[ωB97M-V//ωB97X-D3(BJ)] the gas-phase dissociative electron attachment e⁻ + WO2S → WOS⁻ + O (remark: not checked against measurements): thermochemical reaction threshold ΔE(0 K) = 3.89 eV
[ωB97M-V//ωB97X-D3(BJ)] dissociative electron attachment to gas-phase Ge(O)H yielding H⁻ and GeO (remark: not checked against measurements): thermochemical reaction threshold ΔE(0 K) = -0.16 eV